Calculated properties

## slab model of the orthorhombic Pca21 ZrO2 (011) surface (free-standing, 12 cation layers), polar axis c, with 1 × (OH⁻ added on the positive face and H⁺ added on the negative face) per 38 Å² cell
LDA on r2SCAN+rVV10 geometries results
remark: not checked against measurements; the bare film is only metastable
reaction energy ΔE per +/− charge pair deposited on the surfaces of the adsorbate-free slab, with H2O as reactant (negative if downhill): -3.912 eV

## hexagonal SiC (4H, P6₃mc) containing 7.6×10²⁰ Bi atoms/cm³ in place of 1.56% of the C atoms, periodic array of neutral dopants, site beside 4 Si (hexagonal), at the undoped r2SCAN lattice, site symmetry 3m, no spin-orbit coupling
LAK on r2SCAN geometries results
remark: not checked against measurements; another form is close in energy, and other methods may prefer it; its carriers are neither clearly free nor bound; the valence band edge is ill-defined
calculated mean energy of the Bi p level in the gap above the valence band edge: 0.28 eV
calculated lower edge of the Bi p gap level relative to the VBM: 0.00 eV
calculated E_top(Bi p gap level) − E_VBM: 0.60 eV
occupancy of the Bi p level in the band gap: 100 %
Bi-atom weight of the Bi p gap level: 29 %

## Ga-Zn-O in the amorphous phase (Ga:Zn at. ratio 1:1), Zn atom (bonded to 3 O and 1 H; to 3 O without the defect; 1.64 Å from the defect) at interstitial H (charge -1; as H on metal; nearest metals Zn at 1.6 Å, Zn at 1.6 Å, Ga at 2.7 Å, Ga at 3.0 Å and Ga at 3.4 Å)
LAK on r2SCAN geometries results
remark: such values missed their lab check; a learned potential made the glass; usually not the lowest form at this charge; includes a lasting rearrangement of the glass
⁶⁷Zn C_Q: -23.6 MHz

## Ru(C6H6)(chd) adsorbed on Al-terminated RuAl(100) precovered with 4.3 C2H5 per nm², 1.61 nm² cell, chd: 1,3-cyclohexadiene
r2SCAN+rVV10//rev-vdW-DF2 results
remark: the same calculation in rev-vdW-DF2 missed its lab check on clean surfaces
ΔE_ads (negative for stable adsorption): -0.65 eV
change in adsorption energy relative to the clean surface (positive = weaker binding): 0.03 eV

## GaN(0001) after 3.8 HCl per nm² adsorb on a surface having three Ga–NH2 and one Ga–NH3 per four top-layer Ga atoms, removal of one surface atom as GaCl3(g), 1.05 nm² cell
HSE06//r2SCAN+rVV10 results
remark: not checked against measurements; a rebuilt layer, which a real surface needn't reach; an upper bound; the polar slab has an unscreened field
minimum removal energy over the sites sampled, any ligands coming from the surface: 2.98 eV

## dissociation of adsorbed Al(CH3)3Br into Al(CH3)3* and Br* on Al-terminated ZrAl3(110) (D0₂₃ structure)
harmonic transition-state theory on optB88-vdW//rev-vdW-DF2 results
remark: the same calculation in rev-vdW-DF2 missed its lab check on barriers; only an estimate, as no saddle converged
log10(kf/s⁻¹) at 200 °C: 11.1
log10(kf/s⁻¹) at 300 °C: 11.2
log10(kf/s⁻¹) at 400 °C: 11.4
log10 of the reverse rate coefficient in s⁻¹ per surface site at 300 °C, for unit coverages of the reacting species: 8.3

## amorphous In-Zn oxide (In:Zn = 5:1), 12 O atoms (those within 4 Å of the defect) at an O vacancy (charge 0; the missing O was bonded to 2 In and 1 Zn; nearest metals Zn at 1.7 Å, In at 2.1 Å, In at 2.5 Å, Zn at 2.7 Å and In at 3.0 Å)
r2SCAN meta-GGA results
remark: not checked against measurements; a learned potential made the glass; it may ionize in a larger cell
mean initial-state O 1s core-level shift (CLS) in binding energy vs. the same atoms without the defect: 0.18 eV

## cubic Mo [#229], (100) cleavage through a layer of substitutional Se on Mo sites, 2.52 Se per nm² or 1 per 4 primitive cells of the plane, neutral cell, cut between atomic planes 1.58 Å apart
r2SCAN meta-GGA results
remark: this method missed its lab check; r2SCAN probably overstates the clean faces' magnetism
relaxed ΔW_sep per Se atom (bulk-to-surface E_seg, negative if embrittling): -3.23 eV
change in relaxed work of separation ΔW_sep/W_sep,0 relative to the pure crystal: -19.1 %